| Formula | Space group | System | Functional | Remark | Result |
|---|---|---|---|---|---|
| Lu3SbO3 | C2/m | - | SevenNet-l3i5 (machine-learned potential) | without LO-TO splitting | highest zone-center phonon frequency 488 cm-1 |
| MoReS2Te2 | Cm | [001]–[010] shear strain: +1.2% | HSE06+D3(BJ) | - | calculated band gap 0.00 eV |
| Sr2ZnO2I2 | C2/m | - | DFT-PBEsol | - | mean electron effective mass 0.31 m_e |
| SrCu2O3 | Pmmn | (010) biaxial strain, ε = -0.8% | DFT (LDA) | - | density of states within about 0.4 eV of the Fermi level 0.299 states/eV per atom; energy relative to the unstrained cell 1.011 meV/atom; mean in-plane stress, positive in tension -1.632 GPa |